Calculated properties

r2SCAN gives an O atom (bonded to 1 In, 1 Ga and 1 Zn; 3.44 Å from the defect) at interstitial H (charge -1; as a hydroxyl; nearest metals Ga at 2.4 Å, In at 2.5 Å, In at 2.8 Å, In at 3.2 Å and Zn at 3.3 Å) in amorphous InGaZnO4 (cooled at 3 K/ps) (remark: such values missed their lab check; a learned potential made the glass; it may ionize in a larger cell; metals trap two of the electrons, and in HSE06 such forms are almost never as stable as charge +1; includes a lasting rearrangement of the glass; the sign means little, as η is near 1) a ¹⁷O QCC (C_Q) of 4.79 MHz and an EFG tensor asymmetry of 0.94.